r²SCAN run on HfPd2Ag [P4/mmm] finished: Hf–Pd nearest-neighbor distance = 2.81 Å, Pd–Ag nearest-neighbor distance = 2.82 Å
r2SCAN+rVV10 run on Na6GeBr8 [Fm-3m] finished: Ge–Br nearest-neighbor distance = 2.83 Å, Na–Br nearest-neighbor distance = 2.94 Å